DFT results

## KBaFeO₃ (Cmce)
r2SCAN+U results
bulk modulus B: 58 GPa

## CuGeAsS (R3m)
HSE06 with spin-orbit coupling where it matters, at 300 K results
HSE06 density-of-states hole mass m_dh: 0.91 m_e

## K₂PbTe₂ (C2/c)
r2SCAN+rVV10 results
cell volume per atom: 42.3 Å³ per atom

## zinc-blende CuCl (F-43m)
r2SCAN+rVV10 results
E_form: -0.58 eV atom⁻¹
lab value: formation enthalpy -136 kJ/mol (298.15 K)